Computed values

NaNb4C2N3 (R-3m); DFT (r2SCAN); crystallographic density Dx: 6.69 g/cm^3; E_compound − E_competing phases: 64 meV per atom; cohesive energy: 6.51 eV per atom; DOS(EF): 0.24 per eV per atom
ordered Sn0.5Ge0.5O2 (P21/c); DFT (r2SCAN); crystallographic density Dx: 6.63 g/cm^3; E_compound − E_competing phases: 34 meV per atom; cohesive energy: 4.85 eV per atom